| crystal | symmetry | case | functional | remark | result |
|---|---|---|---|---|---|
| hydroxylated (0001) slab of wurtzite ZnO (bridging OH: 5.6 nm⁻²) | - | surface Zn atom (bonded to 4 O; 1.3 Å below the adsorbate-free surface's top heavy atom; Zn-O 1.93 to 2.02 Å) beside reacted SiH4 (split into SiH3 (on O) and H (on Zn)), adsorbate coverage of 0.92 per nm² | PBEsol ΔSCF on r²SCAN+rVV10 geometries | its lab check passed, but had no case like this; the slab has an unscreened polarization field; the slab's own field lowers the top's lines by roughly 0.2 eV against the substrate's; its calibration, in a metal, may not carry over; other products may be lower | Zn 2p3/2 core ionization energy (relative to the vacuum level of the surface with no adsorbate, calibrated using one experimental peak) 1024.12 eV |
| amorphous In-Zn oxide (In:Zn = 1:1) | - | O atom (bonded to 2 In and 2 Zn; 2.72 Å from the defect) at an O vacancy (charge +2; the missing O was bonded to 4 In; nearest metals In at 2.3 Å, In at 2.5 Å, In at 2.7 Å, In at 2.8 Å and Zn at 3.1 Å) | LAK on r²SCAN geometries | such values missed their lab check; a learned potential made the glass; includes a lasting rearrangement of the glass | ¹⁷O C_Q 1.53 MHz |
| Si-Si bond of the silicon native-oxide cluster model SiH(OSiH₃)(SiH₃)-SiH₃ undergoing oxidation by H₂O₂ plus HF in aqueous solution | - | 3 extra explicit H2O, preassociated etchant at 1 mol/L, multistep oxidation | r²SCAN-D4/SMD//B3LYP-D4 | this method missed its lab check; in ωB97M-V/SMD it lies below a neighboring minimum, so is no barrier from that side | ΔG‡(TS1) relative to separated reactants (Si–O formation + 2 H transfers, 25 °C) 63.8 kJ/mol |
| beta-Si3N4 | P63/m | C on Si's site next to Ge on Si's site, charge -1, spin 1/2, about C1 symmetry, nucleus: C with 3 N at 1.43 to 1.45 Å, part of the defect and with the most spin | HSE06 | - | ¹³C isotropic hyperfine parameter a_iso 161 MHz; dipolar ¹³C hyperfine coupling constant T (A∥ = a_iso + 2T) 75.1 MHz; site spin magnetisation (Voronoi-cell integration) 0.616 electrons; local s-channel spin population (PAW-sphere projection) 0.036 electrons; p-orbital spin population in the atom's PAW sphere 0.392 electrons |
| bixbyite In2O3 | Ia-3 | Ba on In's site, S6-symmetric In site, charge -1, no free-carrier scattering | r²SCAN + T-matrix and Boltzmann transport | this method missed its lab check on dopants that give free carriers; the defect's scattering is probably a little low | lattice heat conductivity for 1 × 10¹⁷ defects per cubic centimetre at 300 K 13.4 W/(m·K); κ_lat(300 K) at a defect concentration of 1×10¹⁸ cm⁻³ 13.4 W/(m·K); phononic thermal conductivity at 300 K with 1 × 10¹⁹ defects per cubic centimetre 12.8 W/(m·K); 300 K lattice thermal conductivity at a defect density of 1E20 cm-3 10.0 W/(m·K); lattice thermal conductivity κL (300 K, 1e21 defects/cm³) 5.45 W/(m·K) |
| an extra Rh atom in amorphous Na2Si2O5 | - | charge +2, Fermi level at mid-gap, mean over cells' lowest sites | r²SCAN+rVV10 on r²SCAN geometries | not checked against measurements; a learned potential made the glass | heat of solution relative to bulk Rh 2.62 eV; solution energy relative to a free Rh atom -3.17 eV |
| perovskite SrHfO3 with 1 Zn for Sr in 8 formula units | - | stress-free, space group Pm, pseudocubic axes a ≤ b ≤ c | LDA | not checked against measurements | a-axis length 4.017 Å; unit cell parameter b 4.024 Å; c-axis lattice constant 4.026 Å; volume per formula unit 65.07 Å3; mean metal–anion–metal bridging angle between octahedra 153.1 deg; largest absolute difference between a cell angle and 90° 1.0 deg |
| gas-phase dissociative ionization e⁻ + BCpMe2 → BCpMe⁺ + CH3 + 2 e⁻ | - | - | B2GP-PLYP-D3(BJ)//ωB97X-D3(BJ) | not checked against measurements | reaction threshold energy from thermochemistry at 0 K 8.57 eV |